Fe7InN2 (space group #123); SOGGA; magnetization M: 1.24 μB per atom
Cs2KTiF6 (space group #225), (111) plane strained biaxially by -2.25%; PBEsol; magnetization M: 0.10 μB per atom
AgMnTiSe4 (space group #12), in the unit cell of AgMnTiS4; HISS; magnetization M: 0.00 μB per atom
AgVI4 (space group C2); HSE06; magnetization M: 0.00 μB per atom
VTe (space group #63), (001) plane strained biaxially by -2%; HSE06; magnetization M: 0.00 μB per atom
FeRh2In (space group #123), moments aligned in the same direction; LDA; magnetization M: 1.04 μB per atom
MnFeZrGe2 (space group I-4m2); r²SCAN; magnetization M: 1.01 μB per atom
Gd2CuO4 (space group #139), -1.6% [100] uniaxial strain; HSE06; magnetization M: 1.99 μB per atom
C14H24CoN2O15P4 (space group #15); HSE06 (remark: doubtful: the run may have ended in a false, metastable or unconverged electronic or spin state); magnetization M: 0.02 μB per atom
RuPt6Ni (space group P4/mmm); HSE06; magnetization M: 0.84 μB per atom
Pd8Ni3Pt (space group P1), -1.6% uniaxial strain along [100]; PBEsol; magnetization M: 0.46 μB per atom
ScTaMn4 (space group #123); OFR2 (remark: doubtful); magnetization M: 0.57 μB per atom
CrPt6Sn (space group #123), in the unit cell of CrRh6Sn; MS1; magnetization M: 0.36 μB per atom
Fe3Ir (space group P4/mmm); BEEF-vdW; magnetization M: 2.28 μB per atom
CdCoAl4O8 (space group #216), in the unit cell of CoCuAl4O8; PBEsol; magnetization M: 0.21 μB per atom
V2ZrS4Te2 (space group #164); r²SCAN+rVV10; magnetization M: 0.26 μB per atom
SrCuTiH6 (space group #216); r²SCAN; magnetization M: 0.11 μB per atom
Fe6In2SnPb3 (space group #44), external pressure of 3 GPa; r²SCAN (remark: not the ground state); magnetization M: 1.19 μB per atom
CaCuO2 (space group #59); HSE06; magnetization M: 0.25 μB per atom
Y2ScNi9 (space group R-3m), at 4.5 GPa; BEEF-vdW; magnetization M: 0.03 μB per atom
RuCo2Pt5Ni2 (space group #10); PBEsol; magnetization M: 0.67 μB per atom
TaVSSe3 (space group #156); r²SCAN+SOC; magnetization M: 0.20 μB per atom
KLaRu2O6 (space group #12); HSE06; magnetization M: 0.40 μB per atom
Ti3Cu4 (space group #139); PBEsol; magnetization M: 0.05 μB per atom
K2BaIrO4 (space group #119), (001) plane strained biaxially by +1%; PBEsol; magnetization M: 0.00 μB per atom
CoPtFe6 (space group #187); HISS (remark: not the ground state); magnetization M: 2.69 μB per atom
SmLa2O4Cl (space group #123); PBEsol; magnetization M: 0.62 μB per atom
HfVBr6 (space group #162), ↑↑↓ spin order; HSE06+D3(BJ); magnetization M: 0.12 μB per atom
MgZrCoIn (space group #216), in the unit cell of MgZrIrIn; r²SCAN+rVV10 (remark: doubtful); magnetization M: 0.00 μB per atom
WV2O6 (space group #5), spin-polarized, FM; PBEsol; magnetization M: 0.44 μB per atom
LaCrO3 (space group Imma); HSE06; magnetization M: 0.00 μB per atom
Zr3MoSe6 (space group #148); HSE06; magnetization M: 0.18 μB per atom